Simulation summary

r2SCAN+rVV10 run on bare Ru(0001) slab, (2,4-dimethylpentadienyl)(ethylcyclopentadienyl)ruthenium adsorbed on a full inhibitor layer of ethanol (bound by EtOH → C2H5O* + ½ H2; 5.7 per nm²), less one molecule per cell,, simulation cell cross-section 1.57 nm² finished: shortest distance from the molecule's H to an inhibitor's H = 2.09 Å, height of the precursor's Ru above the undisturbed layer's top heavy atom = 2.7 Å, net Bader charge of the adsorbed molecule = 0.01 e
transition-state theory on rev-vdW-DF2//r2SCAN+rVV10 run on bare Mo(110) slab, MoO2Br2 adsorbed on a full inhibitor layer of butanethiol (bound by BuSH → C4H9S* + ½ H2; 5.9 per nm²), 1.54 nm² surface unit cell, gas-phase pressure of 10 Pa (remark: not checked against measurements; it binds more strongly between the inhibitors; rates may be too high at low temperature; the adsorbed precursor is ionized, so this holds only at about one per cell; with estimated vibrations) finished: log10 of the equilibrium fractional coverage by the intact molecule, ignoring reactions (400 °C) = -8.9
HSE06-D3(BJ)//r2SCAN+rVV10 run on SiO2 (amorphous, dried, strained exposed Si, 1.4 free OH/nm²), reaction [C6H5N]H* + Hf(NMe2)4 → [C6H5N]Hf(NMe2)3* + HNMe2 (Hf(NMe2)4 = tetrakis(dimethylamido)hafnium) at a full inhibitor layer of aniline (bound by aniline → C6H6N* + H*; 1.4 per nm²), simulation cell cross-section 1.45 nm² (remark: not checked against measurements; a higher saddle may lie on the way; an unconfirmed saddle; one patch of a glass that a learned potential made; the slab has a lower form) finished: transition-state energy (relative to the separated reactants) = -0.39 eV, activation barrier (from the adsorbed state) = 1.44 eV
transition-state theory on rev-vdW-DF2//r2SCAN+rVV10 run on bare Cu(111), reaction [C6H6N]* + SiH(NMe2)3 → NMe2* + [C6H6N]SiH(NMe2)2 (SiH(NMe2)3 = tris(dimethylamino)silane) at a full inhibitor layer of aniline (bound by aniline → C6H6N* + ½ H2; 5.4 per nm²), 1.48 nm² cell, gas at 10 Pa (remark: not checked against measurements; a higher saddle may lie on the way; a surface atom is drawn up, over an unknown barrier; an inhibitor lifts off the surface, over an unknown barrier; from a constrained structure, not a true saddle; with estimated vibrations) finished: Arrhenius activation energy of the reaction from the adsorbed state (250 °C) = 1.83 eV, log10 of the rate constant of the reaction from the adsorbed state in s⁻¹ (250 °C) = -5.5, log10 of the reverse rate constant in s⁻¹ (250 °C) = 7.1, log10 of the reaction probability per collision (250 °C) = -21.4
optB88-vdW//r2SCAN+rVV10 run on clean a-HfO2 surface, reaction O-[C3H9Si]* + Hf(NMe2)4 → O-Hf(NMe2)3* + [C3H9Si]NMe2 (Hf(NMe2)4 = tetrakis(dimethylamido)hafnium) at a full inhibitor layer of (dimethylamino)trimethylsilane (bound by SiMe3(NMe2) → SiC3H9* + C2H6N*; 0.8 per nm²), simulation cell cross-section 1.19 nm² (remark: not checked against measurements; one patch of a glass that a learned potential made) finished: transition-state energy (relative to the separated reactants) = -0.69 eV, activation barrier (from the adsorbed state) = 1.25 eV, reaction energy (from the separated reactants to the adsorbed products) = -2.11 eV, reaction energy (from the separated reactants to the separated products) = -1.07 eV
r2SCAN+rVV10 run on bare W(110) slab, W(CO)6 adsorbed on a full inhibitor layer of butanethiol (bound by BuSH → C4H9S* + ½ H2; 6.1 per nm²), simulation cell cross-section 1.48 nm² (remark: not checked against measurements) finished: molecular adsorption energy (negative if bound) = -0.33 eV
rev-vdW-DF2//r2SCAN+rVV10 run on Si(100) (2×1) reconstructed surface with every dimer atom capped by one Cl, reaction Cl* + HfCp(NMe2)3 → NMe2* + Hf(C5H5)Cl(NMe2)2 (HfCp(NMe2)3 = (cyclopentadienyl)tris(dimethylamido)hafnium), simulation cell cross-section 1.18 nm² (remark: r2SCAN+rVV10 missed its lab check on barriers; a lower path may exist; an electron probably moves on adsorption) finished: activation barrier (from the adsorbed state) = 1.24 eV
transition-state theory on r2SCAN+rVV10 run on clean (100)-oriented TiN surface, Mo(CO)6 adsorbed on a full inhibitor layer of trimethoxy(propyl)silane (bound by Si(nPr)(OMe)3 → SiC5H13O2* + CH3O*; 1.7 per nm²), less one molecule per cell,, simulation cell cross-section 1.78 nm² (remark: not checked against measurements; the adsorbed precursor has a lower state, perhaps behind a barrier; with estimated vibrations) finished: Arrhenius activation energy of molecular desorption (250 °C) = 1.15 eV, log10 of the prefactor of molecular desorption in s⁻¹ (250 °C) = 18.9, log10 of the rate constant of molecular desorption in s⁻¹ (150 °C) = 5.2, log10 of the rate constant of molecular desorption in s⁻¹ (250 °C) = 7.9, log10 of the rate constant of molecular desorption in s⁻¹ (350 °C) = 9.6
transition-state theory on HSE06-D3(BJ)//r2SCAN+rVV10 run on a-Al2O3 with a surface OH coverage of 7.2 per nm², reaction O-H* + MoCl5 → O-MoCl4* + HCl at a full inhibitor layer of benzoic acid (bound by PhCOOH + OH* → C7H5O2* + H2O; 4.5 per nm²), 1.11 nm² surface unit cell, gas-phase pressure of 10 Pa (remark: not checked against measurements; from a constrained structure, not a true saddle; its electronic state is in doubt; one patch of a glass that a learned potential made; the slab has a lower form; with estimated vibrations) finished: log10 of the rate constant of the reaction from the adsorbed state in s⁻¹ (400 °C) = -24.2
transition-state theory on r2SCAN+rVV10 run on β-Si3N4(0001) with 6.0 OH and 6.0 NH per nm², carrying the product of O-H* + Ru(acac)2(CO)2 → O-Ru(acac)(CO)2* + Hacac, H2 adsorbed, simulation cell cross-section 1.50 nm² (remark: not checked against measurements; the precursor's own reaction is doubtful; the slab has a lower form) finished: Arrhenius activation energy of molecular desorption (250 °C) = 0.27 eV, log10 of the prefactor of molecular desorption in s⁻¹ (250 °C) = 15.5, log10 of the rate constant of molecular desorption in s⁻¹ (150 °C) = 12.2, log10 of the rate constant of molecular desorption in s⁻¹ (250 °C) = 12.8
RPBE//r2SCAN+rVV10 run on bare Co(0001) slab, bis(tert-butylimido)bis(dimethylamido)molybdenum adsorbed, simulation cell cross-section 1.47 nm² (remark: not checked against measurements) finished: molecular adsorption energy (negative if bound) = 1.22 eV
optB88-vdW//r2SCAN+rVV10 run on amorphous MoO3 with 4.1 × 10¹⁴ OH/cm² (model of Mo native oxide), reaction Ru(EtCp)2 → C14H17Ru* + H* (by C-H scission; Ru(EtCp)2 = bis(ethylcyclopentadienyl)ruthenium) at a full inhibitor layer of bis(dimethylamino)dimethylsilane (bound by SiMe2(NMe2)2 + H* → SiC4H12N* + C2H7N; 2.0 per nm²), simulation cell cross-section 1.46 nm² (remark: not checked against measurements; its electronic state is in doubt; one patch of a glass that a learned potential made) finished: reaction energy (from the separated reactants to the adsorbed products) = -0.45 eV
r2SCAN+rVV10 run on wurtzite CoO(0001) with 5.7 bridging OH per nm² (a model of cobalt's native oxide), reaction [C6H6N]* + MoO2Cl2 → Cl* + [C6H6N]MoO2Cl at a full inhibitor layer of aniline (bound by aniline + OH* → C6H6N* + H2O; 3.6 per nm²), less one molecule per cell,, 1.40 nm² cell (remark: not checked against measurements; other bonds change too) finished: reaction energy (from the separated reactants to the separated products) = -0.29 eV